DFT results

- RbVI3 (space group No. 185): HSE computed band gap 3.73 eV
- GdPd2In (space group Fm-3m): r²SCAN computed band gap 0.00 eV
- MgZr4Co5 (space group P4/mmm): r²SCAN computed band gap 0.00 eV
- Ba2NF (space group No. 164): HSE computed band gap 2.48 eV
- Y5BiTe5 (space group C2/m): r2SCAN+rVV10 computed band gap 0.00 eV
- RbBi2Cl7 (space group No. 65): HSE computed band gap 2.65 eV
- MnThBr (space group No. 164): HSE computed band gap 0.28 eV
- La2AuSe (space group No. 63): r2SCAN+rVV10 computed band gap 0.00 eV